First-principles data

Q: What does LC-ωPBE-D3(BJ)/SMD//B3LYP-D4 give for oxidation by aqueous HO2⁻ of the Ge–Ge bond in germanium modeled as a Ge(GeH3)3–GeH3 cluster (1 M etchant, +3 explicit H2O, multi-step oxidation) (remark: this method missed its lab check; no saddle was found, so a constrained structure stands in for it)?
A: The Gibbs energy of the first transition state relative to the separated reactants (Ge-O forms and Ge-Ge breaks, 25 °C) is 100.8 kJ/mol.

Q: What does ωB97M-V/C-PCM//B3LYP-D4 give for the splitting of the Ge–H bond in Ge(GeH3)2F–H (a cluster mimicking Ge) on reaction with HF under aqueous conditions (extra explicit waters: 3, etchant: 1 M, mechanism: associative) (remark: this method missed its lab check; in ωB97M-V/SMD it lies below a neighboring minimum, so is no barrier from that side)?
A: The Gibbs energy of the first transition state relative to the separated reactants (Ge-F forms and 2 H transfers, 25 °C) is 53.1 kJ/mol.

Q: What does PBE0-D3(BJ)/SMD//B3LYP-D4 give for the Si–H bond-breaking reaction of Si(OSiH3)3–H, a cluster model for native SiO_x on Si, with NH2O⁻(aq) (extra explicit waters: 3, etchant: 1 M, mechanism: associative) (remark: this method missed its lab check; in ωB97M-V/SMD it lies below a neighboring minimum, so is no barrier from that side)?
A: The Gibbs energy of the first transition state relative to the separated reactants (Si-O forms, 25 °C) is 34.3 kJ/mol.

Task: estimate the LC-ωPBE-D3(BJ)/SMD//B3LYP-D4 result for the aqueous cleavage of the Ge-Ge bond of GeH2(GeH3)-GeH3 (a cluster model of germanium) by F⁻ with NH4⁺ (reactants plus 3 explicit H2O, preformed etchant complex conc. 1 M, direct non-adduct route) (remark: this method missed its lab check; no saddle was found, so a constrained structure stands in for it).
Answer: Gibbs energy of the first transition state relative to the separated reactants (Ge-F forms and Ge-Ge breaks, 25 °C) 157.1 kJ/mol and Gibbs energy of the second transition state relative to the separated reactants (Ge-O forms, 25 °C) 162.6 kJ/mol

Q: What does ωB97M-V/SMD//B3LYP-D4 give for Si-N hydrolysis in SiF3-N(SiH3)2 (SiN cluster model, aqueous, ethylenediamine-assisted) (extra explicit waters: 3, etchant: 1 M, mechanism: associative) (remark: this method missed its lab check; no saddle was found, so a constrained structure stands in for it)?
A: The Gibbs energy of the first transition state relative to the separated reactants (Si-O forms, 25 °C) is 27.0 kJ/mol.

Task: estimate the r2SCAN-D4/SMD//B3LYP-D4 result for the aqueous cleavage of the Si-O bond of Si(OH)3-OSi(OH)F2 (a cluster model of SiO2) by water (helped by H3PO4) (3 further explicit waters, etchant at 1 mol/L, associative path) (remark: this method missed its lab check; in ωB97M-V/SMD it lies below a neighboring minimum, so is no barrier from that side).
Answer: Gibbs energy of the first transition state relative to the separated reactants (Si-O forms, 25 °C) 33.1 kJ/mol, Gibbs energy of the second transition state relative to the separated reactants (H transfer, 25 °C) 53.8 kJ/mol and Gibbs energy of the third transition state relative to the separated reactants (Si-O breaks and H transfer, 25 °C) 50.4 kJ/mol

Q: What does LC-ωPBE-D3(BJ)/SMD//B3LYP-D4 give for aqueous-phase Si–Br bond breaking by F⁻ attack on a SiH(SiH3)2–Br cluster representing silicon after halogen etching (extra explicit waters: 3, etchant: 1 M, mechanism: associative) (remark: this method missed its lab check; no saddle was found, so a constrained structure stands in for it)?
A: The Gibbs energy of the first transition state relative to the separated reactants (Si-F forms, 25 °C) is 34.0 kJ/mol and the Gibbs energy of the second transition state relative to the separated reactants (Si-Br breaks, 25 °C) is 0.0 kJ/mol.

Task: estimate the PBE0-D3(BJ)/SMD//B3LYP-D4 result for the aqueous cleavage of the Si-O bond of Si(OH)3-OSiH3 (a cluster model of SiO2) by H2O2 (keeping its O-O bond) (3 further explicit waters, etchant at 1 mol/L, associative path) (remark: this method missed its lab check; in ωB97M-V/SMD it lies below a neighboring minimum, so is no barrier from that side).
Answer: Gibbs energy of the first transition state relative to the separated reactants (Si-O forms and H transfer, 25 °C) 67.0 kJ/mol

Q: What does DLPNO-CCSD(T)/CBS//B3LYP-D4 plus ωB97M-V/SMD solvation give for the aqueous oxidation of the Ge-Si bond of GeH3-SiH3 (a cluster model of SiGe) by H2O2 (3 further explicit waters, etchant at 1 mol/L, multistep oxidation) (remark: this method missed its lab check; in ωB97M-V/SMD it lies below a neighboring minimum, so is no barrier from that side)?
A: The Gibbs energy of the first transition state relative to the separated reactants (Si-O forms and 2 H transfers, 25 °C) is 115.8 kJ/mol.

Task: estimate the r2SCAN-D4/SMD//B3LYP-D4 result for the breaking of the Sn-O bond in a cluster model of SnO2, Sn(OH)2F-OSn(OH)3, by HF with H3O⁺ participation in the aqueous phase (3 additional explicit water molecules, 1 M preassociated etchant, incoming ligand binds to the metal first) (remark: this method missed its lab check; the vibrations don't confirm a saddle; includes the metal's uptake of water; the metal may hold too few waters; forms with a further bridge, which can be much lower, were left out).
Answer: Gibbs energy of the first transition state relative to the separated reactants (Sn-F forms and 2 H transfers, 25 °C) -89.8 kJ/mol

Task: estimate the ωB97M-V/C-PCM//B3LYP-D4 result for OH⁻ attack on the germanium model cluster Ge(GeH3)3-H in water with cleavage of the Ge–H bond (3 extra explicit H2O, [etchant] = 1 M, direct route, no adduct) (remark: this method missed its lab check; no saddle was found, so a constrained structure stands in for it).
Answer: Gibbs energy of the first transition state relative to the separated reactants (Ge-O forms and Ge-H breaks, 25 °C) 136.8 kJ/mol

Q: What does r2SCAN-D4/SMD//B3LYP-D4 give for the Si–H bond-breaking reaction of SiGe with HF in aqueous media (cluster model: Si(GeH3)3–H) (extra explicit waters: 3, etchant: 1 M, mechanism: associative) (remark: this method missed its lab check; in ωB97M-V/SMD it lies below a neighboring minimum, so is no barrier from that side)?
A: The Gibbs energy of the first transition state relative to the separated reactants (Si-F forms and 2 H transfers, 25 °C) is 74.6 kJ/mol.

Q: What does ωB97M-V/C-PCM//B3LYP-D4 give for the aqueous cleavage of the Si-H bond of Si(GeH3)2(OH)-H (a cluster model of SiGe) by water (3 further explicit waters, in pure water, associative path) (remark: this method missed its lab check; in ωB97M-V/SMD it lies below a neighboring minimum, so is no barrier from that side)?
A: The Gibbs energy of the first transition state relative to the separated reactants (Si-O forms and 2 H transfers, 25 °C) is 89.9 kJ/mol.

Task: estimate the PBE0-D3(BJ)/SMD//B3LYP-D4 result for the aqueous cleavage of the Si-Br bond of SiH2(SiH3)-Br (a cluster model of silicon after a halogen's etch) by HF (3 further explicit waters, etchant at 1 mol/L, associative path) (remark: this method missed its lab check; in ωB97M-V/SMD it lies below a neighboring minimum, so is no barrier from that side).
Answer: Gibbs energy of the first transition state relative to the separated reactants (Si-F forms and 2 H transfers, 25 °C) 27.9 kJ/mol

Q: What does r2SCAN-D4/SMD//B3LYP-D4 give for HF2⁻-induced Ge–O bond breaking in the oxidized-SiGe model compound GeF3-OSiH3 in water (extra explicit waters: 3, etchant: 1 M, mechanism: associative) (remark: this method missed its lab check; no saddle was found, so a constrained structure stands in for it; in ωB97M-V/SMD it lies below a neighboring minimum, so is no barrier from that side)?
A: The Gibbs energy of the first transition state relative to the separated reactants (Ge-F forms, 25 °C) is 24.3 kJ/mol.

Task: estimate the LC-ωPBE-D3(BJ)/SMD//B3LYP-D4 result for the aqueous-phase reaction of HF2⁻ with GeF3-GeH3 (Ge cluster model) that breaks the Ge-Ge bond (extra explicit waters: 3, etchant: 1 M, mechanism: associative) (remark: this method missed its lab check; no saddle was found, so a constrained structure stands in for it).
Answer: Gibbs energy of the first transition state relative to the separated reactants (Ge-F forms, 25 °C) 36.4 kJ/mol

Q: What does LC-ωPBE-D3(BJ)/SMD//B3LYP-D4 give for the aqueous oxidation of the Si-C bond of SiF3-CH3 (a cluster model of a low-k organosilicate) by HO2⁻ (1 M etchant, +3 explicit H2O, multi-step oxidation) (remark: this method missed its lab check; no saddle was found, so a constrained structure stands in for it; in ωB97M-V/SMD it lies below a neighboring minimum, so is no barrier from that side; a structure keeps a stray imaginary mode)?
A: The Gibbs energy of the first transition state relative to the separated reactants (Si-O forms, 25 °C) is 21.7 kJ/mol.

Q: What does ωB97M-V/SMD//B3LYP-D4 give for the reaction of NH3(aq) with the low-k SiOCH model cluster Si(CH3)3-OSiH3 that cleaves the Si–O bond (extra explicit waters: 3, etchant: 1 M, mechanism: associative) (remark: this method missed its lab check; in ωB97M-V/SMD it lies below a neighboring minimum, so is no barrier from that side)?
A: The Gibbs energy of the first transition state relative to the separated reactants (Si-N forms, 25 °C) is 70.0 kJ/mol.

Task: estimate the ωB97M-V/SMD//B3LYP-D4 result for the wet-chemical oxidation of the Ge-Ge bond in a GeHF2-GeH3 cluster representing germanium by aqueous PAA (peracetic acid) (1 M etchant, +3 explicit H2O, multi-step oxidation) (remark: this method missed its lab check; in ωB97M-V/SMD it lies below a neighboring minimum, so is no barrier from that side).
Answer: Gibbs energy of the first transition state relative to the separated reactants (Ge-O forms and H transfer, 25 °C) 31.5 kJ/mol

Task: estimate the ωB97M-V/C-PCM//B3LYP-D4 result for the aqueous cleavage of the Si-N bond of Si(NH2)3-NHSiF3 (a cluster model of silicon nitride) by acid hydrolysis with H3O⁺ (3 further explicit waters, etchant at 1 mol/L, associative path) (remark: this method missed its lab check; the vibrations don't confirm a saddle).
Answer: Gibbs energy of the first transition state relative to the separated reactants (Si-O forms, 25 °C) 0.2 kJ/mol

Q: What does r2SCAN-D4/SMD//B3LYP-D4 give for the aqueous oxidation of the In-P bond of InCl2(H2O)-PH2 (a cluster model of InP) by Br2 (3 further explicit waters, etchant at 1 mol/L, multistep oxidation) (remark: this method missed its lab check; no saddle was found, so a constrained structure stands in for it; includes the metal's uptake of water; the metal may hold too few waters)?
A: The Gibbs energy of the first transition state relative to the separated reactants (P-Br forms and Br-Br breaks, 25 °C) is 27.8 kJ/mol.

Q: What does LC-ωPBE-D3(BJ)/SMD//B3LYP-D4 give for the aqueous cleavage of the In-O bond of [In(OH)3-OSi(OH)3]⁻ (a cluster model of a silicate of In) by H3PO4 (3 further explicit waters, etchant at 1 mol/L, a path on which the metal first binds the new group) (remark: this method missed its lab check; no saddle was found, so a constrained structure stands in for it; includes the metal's uptake of water; the metal may hold too few waters; forms with a further bridge, which can be much lower, were left out)?
A: The Gibbs energy of the first transition state relative to the separated reactants (In-O forms, 25 °C) is -30.9 kJ/mol.

Q: What does ωB97M-V/C-PCM//B3LYP-D4 give for the aqueous cleavage of the Si-H bond of Si(OH)-H on an edge of a ten-atom cage cut from silicon and capped with H, as on a (100) face (a cluster model of silicon) by F⁻ (3 further explicit waters, etchant at 1 mol/L, associative path) (remark: this method missed its lab check; no saddle was found, so a constrained structure stands in for it)?
A: The Gibbs energy of the first transition state relative to the separated reactants (Si-F forms, 25 °C) is 53.3 kJ/mol.

Task: estimate the LC-ωPBE-D3(BJ)/SMD//B3LYP-D4 result for the aqueous cleavage of the Si-O bond of SiF3-OSi(CH3)3 (a cluster model of a silylated oxide or low-k film) by F⁻ (3 further explicit waters, etchant at 1 mol/L, associative path) (remark: this method missed its lab check; no saddle was found, so a constrained structure stands in for it).
Answer: Gibbs energy of the first transition state relative to the separated reactants (Si-F forms, 25 °C) 37.0 kJ/mol

Task: estimate the ωB97M-V/SMD//B3LYP-D4 result for the Si-N acid hydrolysis step in wet etching of H-rich nitride or polysilazane by aqueous H3O⁺ (cluster model SiH2(NH2)-NHSiH3) (extra explicit waters: 3, etchant: 1 M, mechanism: associative) (remark: this method missed its lab check; no saddle was found, so a constrained structure stands in for it).
Answer: Gibbs energy of the first transition state relative to the separated reactants (Si-O forms, 25 °C) 0.0 kJ/mol and Gibbs energy of the fourth transition state relative to the separated reactants (Si-N breaks, 25 °C) -24.3 kJ/mol

Task: estimate the PBE0-D3(BJ)/SMD//B3LYP-D4 result for the aqueous cleavage of the Si-Br bond of SiH2(SiH3)-Br (a cluster model of silicon after a halogen's etch) by F⁻ (3 further explicit waters, etchant at 1 mol/L, associative path) (remark: this method missed its lab check; no saddle was found, so a constrained structure stands in for it).
Answer: Gibbs energy of the first transition state relative to the separated reactants (Si-F forms, 25 °C) 32.7 kJ/mol and Gibbs energy of the second transition state relative to the separated reactants (Si-Br breaks, 25 °C) 1.2 kJ/mol

Task: estimate the LC-ωPBE-D3(BJ)/SMD//B3LYP-D4 result for Ge–H bond cleavage by F⁻ in the germanium cluster model Ge(GeH3)F2–H in aqueous solution (extra explicit waters: 3, etchant: 1 M, mechanism: associative) (remark: this method missed its lab check; no saddle was found, so a constrained structure stands in for it; in ωB97M-V/SMD it lies below a neighboring minimum, so is no barrier from that side).
Answer: Gibbs energy of the first transition state relative to the separated reactants (Ge-F forms, 25 °C) 35.4 kJ/mol

Task: estimate the ωB97M-V/SMD//B3LYP-D4 result for the bond-breaking attack of HF with HOAc on the Si–Si bond of the Si model cluster SiH2(SiH3)-SiH3 in water (associative mechanism, 3 additional explicit waters, preformed etchant complex at 1 mol/L) (remark: this method missed its lab check; in ωB97M-V/SMD it lies below a neighboring minimum, so is no barrier from that side).
Answer: Gibbs energy of the first transition state relative to the separated reactants (Si-F forms and 3 H transfers, 25 °C) 80.4 kJ/mol

Task: estimate the ωB97M-V/C-PCM//B3LYP-D4 result for Ga–Sb bond oxidation in GaCl2(H2O)-SbH2 (GaSb cluster model) by aqueous H2O2 (1 M etchant, +3 explicit H2O, multi-step oxidation) (remark: this method missed its lab check; probably too high, as this functional overestimates saddles with a long O-O bond; includes the metal's uptake of water; the metal may hold too few waters).
Answer: Gibbs energy of the first transition state relative to the separated reactants (Sb-O forms, O-O breaks and 4 H transfers, 25 °C) 107.5 kJ/mol

Task: estimate the DLPNO-CCSD(T)/CBS//B3LYP-D4 plus ωB97M-V/SMD solvation result for the aqueous cleavage of the Si-Cl bond of Si(SiH3)3-Cl (a cluster model of silicon after a halogen's etch) by F⁻ (3 further explicit waters, etchant at 1 mol/L, associative path) (remark: this method missed its lab check; no saddle was found, so a constrained structure stands in for it; in ωB97M-V/SMD it lies below a neighboring minimum, so is no barrier from that side).
Answer: Gibbs energy of the first transition state relative to the separated reactants (Si-F forms, 25 °C) 33.5 kJ/mol

Q: What does r2SCAN-D4/SMD//B3LYP-D4 give for the aqueous cleavage of the Si-Si bond of Si(SiH3)(PH2)(OH)-SiH3 (a cluster model of silicon with phosphorus) by water (model with 3 extra explicit waters, reacting associatively in pure water) (remark: this method missed its lab check; in ωB97M-V/SMD it lies below a neighboring minimum, so is no barrier from that side)?
A: The Gibbs energy of the first transition state relative to the separated reactants (Si-O forms and 2 H transfers, 25 °C) is 81.6 kJ/mol.

Q: What does PBE0-D3(BJ)/SMD//B3LYP-D4 give for Ge–Si bond oxidation in Ge(SiH3)(OH)2-SiH3 (SiGe cluster model) by aqueous H2O2 (1 M etchant, +2 explicit H2O, multi-step oxidation) (remark: this method missed its lab check; in ωB97M-V/SMD it lies below a neighboring minimum, so is no barrier from that side)?
A: The Gibbs energy of the first transition state relative to the separated reactants (Si-O forms and 2 H transfers, 25 °C) is 71.9 kJ/mol and the Gibbs energy of the second transition state relative to the separated reactants (H transfer, 25 °C) is 72.6 kJ/mol.